Calculated properties

niobium trialuminide (I4/mmm, no. 139), D0_22, uniaxial-strain loading perpendicular to (001), no lateral relaxation; RPBE (remark: past the first instability in r2SCAN); true tensile stress (at 18% tensile strain) 26.5 GPa; true tensile stress (at 21% tensile strain) 27.5 GPa; true tensile stress (at 24% tensile strain) 27.8 GPa; true tensile stress (at 27% tensile strain) 27.4 GPa; true tensile stress (at 30% tensile strain) 26.7 GPa
tungsten (Im-3m, no. 229), ordered alloy formed by replacing 1 out of every 16 W atoms with Al, W15Al (Pm-3m), neutral cell, [100] uniaxial tension with lateral and shear stresses relaxed; r²SCAN; true tensile stress (at 15% tensile strain) 27.6 GPa; true tensile stress (at 17.5% tensile strain) 26.7 GPa
cadmium selenide (F-43m, no. 216), [111] tensile deformation with full transverse and shear relaxation; RPBE; true tensile stress (at 13.8% tensile strain) 5.33 GPa; true tensile stress (at 15% tensile strain) 5.01 GPa
aluminum phosphide (F-43m, no. 216), [100] tensile deformation with full transverse and shear relaxation; RPBE (remark: past the first instability in r2SCAN); true tensile stress (at 32.5% tensile strain) 28.8 GPa; true tensile stress (at 35% tensile strain) 29.1 GPa; true tensile stress (at 37.5% tensile strain) 28.8 GPa; true tensile stress (at 40% tensile strain) 27.1 GPa
palladium (Fm-3m, no. 225), [111] tensile deformation with full transverse and shear relaxation; r²SCAN (remark: a lower, probably false magnetic state was set aside; past the first instability in r2SCAN); true tensile stress (at 10% tensile strain) 14.3 GPa; true tensile stress (at 12.5% tensile strain) 16.9 GPa; true tensile stress (at 15% tensile strain) 18.9 GPa; true tensile stress (at 17.5% tensile strain) 20.4 GPa; true tensile stress (at 18.8% tensile strain) 21.0 GPa; true tensile stress (at 20% tensile strain) 21.5 GPa
molybdenum (Im-3m, no. 229), ordered alloy formed by replacing 1 out of every 16 Mo atoms with Zr, Mo15Zr (Pm-3m), neutral cell, [100] uniaxial tension with lateral and shear stresses relaxed; RPBE; true tensile stress (at 1% tensile strain) 3.27 GPa; true tensile stress (at 2.5% tensile strain) 7.85 GPa; true tensile stress (at 5% tensile strain) 14.6 GPa; true tensile stress (at 7.5% tensile strain) 20.2 GPa; true tensile stress (at 10% tensile strain) 24.0 GPa; true tensile stress (at 11.2% tensile strain) 24.8 GPa
germanium (Fd-3m, no. 227), ordered alloy formed by replacing 1 out of every 16 Ge atoms with Mg, neutral Ge15Mg supercell, space group F-43m, uniaxial tension along [111], all other stress components relaxed; r²SCAN; true tensile stress (at 1% tensile strain) 0.90 GPa; true tensile stress (at 2.5% tensile strain) 2.17 GPa; true tensile stress (at 5% tensile strain) 4.22 GPa; true tensile stress (at 7.5% tensile strain) 6.37 GPa; true tensile stress (at 10% tensile strain) 8.48 GPa; true tensile stress (at 12.5% tensile strain) 10.0 GPa
ZrO2 (P42/nmc), tetragonal structure, in tension along [110], other stresses relaxed; RPBE (remark: past the first instability in r2SCAN); true tensile stress (at 20% tensile strain) 53.4 GPa; true tensile stress (at 22.5% tensile strain) 57.6 GPa; true tensile stress (at 25% tensile strain) 61.5 GPa; true tensile stress (at 27.5% tensile strain) 64.7 GPa; true tensile stress (at 30% tensile strain) 67.9 GPa; true tensile stress (at 32.5% tensile strain) 70.0 GPa
aluminum arsenide (F-43m, no. 216), [210] tensile deformation with full transverse and shear relaxation; r²SCAN; true tensile stress (at 1% tensile strain) 1.03 GPa; true tensile stress (at 2.5% tensile strain) 2.54 GPa; true tensile stress (at 5% tensile strain) 5.04 GPa; true tensile stress (at 7.5% tensile strain) 7.35 GPa; true tensile stress (at 10% tensile strain) 9.56 GPa; true tensile stress (at 12.5% tensile strain) 11.5 GPa
NiAl (Pm-3m), under a constant hydrostatic pressure of 8 GPa, in tension along [100], other stresses relaxed, stress and strain counted from the hydrostatic state; RPBE (remark: past the first instability in r2SCAN); true tensile stress (at 37.5% tensile strain) 29.6 GPa
cadmium sulfide (P63mc, no. 186), WZ, [0001] tension, other σ_ij = 0; PBEsol; true tensile stress (at 1% tensile strain) 0.67 GPa; true tensile stress (at 2.5% tensile strain) 1.72 GPa; true tensile stress (at 5% tensile strain) 3.55 GPa; true tensile stress (at 7.5% tensile strain) 5.46 GPa; true tensile stress (at 10% tensile strain) 7.33 GPa; true tensile stress (at 12.5% tensile strain) 9.06 GPa
titanium nitride (Fm-3m, no. 225), ordered alloy formed by replacing 1 out of every 8 Ti atoms with Cu, neutral Ti7CuN8 supercell, space group R3m, uniaxial tension along [100], all other stress components relaxed; r²SCAN (remark: the cell distorts with no load, and only one orientation of that was followed); true tensile stress (at 9.4% tensile strain) 18.8 GPa; true tensile stress (at 10% tensile strain) 17.6 GPa